DFT-PBEsol run on trigonal ordered Sc0.5Al0.5N (space group No. 156), ε_biax = +1.6% in the (0001) plane finished: a-axis length = 3.379 Å, c-axis length = 4.955 Å, D_calc = 3.387 g/cc, mean nearest-neighbour distance = 1.946 Å, minimum distance from N to its nearest neighbors = 1.887 Å, maximum first-shell N–neighbour separation r_max = 2.150 Å
DFT-PBEsol run on rock-salt KCl (space group Fm-3m) finished: a-axis length = 6.247 Å, D_calc = 2.031 g/cc, mean nearest-neighbour distance = 3.124 Å, average distance d_avg from Cl to the 6 nearest atoms = 3.124 Å; vs experiment: a = 6.278 Å (NaCl structure), density 1.987 g/cm³ (cubic)